First-principles data

Sr2Cu2HfSe5 [C2/m, #12] was studied in PBEsol, where its a equals 13.37 Å, its b-axis lattice constant equals 3.982 Å, its c-axis lattice parameter equals 9.351 Å, its density equals 6.493 g cm⁻³, its mean distance to the closest neighbouring atom equals 2.541 Å and its conventional unit-cell parameter β equals 115.8 °.
Within SevenNet-l3i5 (machine-learned potential), YNiHgGe2 [I-4m2, #119] (remark: without LO-TO splitting) is found to have a highest phonon wavenumber at q = 0 (without LO–TO splitting) of 238 cm^-1.
ScCu2GaO4 [P-3m1, #164] was studied in DD-RSH-CAM, where its computed electronic band gap equals 3.2 eV.
TiPt5P [P4/mmm] was studied in PBEsol, where its formation energy from the elements equals -0.7 eV per atom.
CsGeSbI6 [P312, #149] (P = 3 GPa) was studied in r2SCAN (remark: without LO-TO splitting), where its highest phonon wavenumber at q = 0 (without LO–TO splitting) equals 173 cm^-1.
Ti2WIn [P4/mmm] (+1% uniaxial strain along [110]) was studied in PBEsol, where its frequency of the lowest Γ-point optical mode (negative values denote imaginary frequencies) equals 120.1 cm^-1.
Within r2SCAN, CsAcSeTe [R3m, #160] (uniaxial strain ∥ [0001]: -0.8%) is found to have a frequency of the lowest Γ-point optical mode (negative values denote imaginary frequencies) of 48.87 cm^-1.
HfPdNiAl [F-43m] was studied in MS-PBEl, where its computed electronic band gap equals 0.0 eV.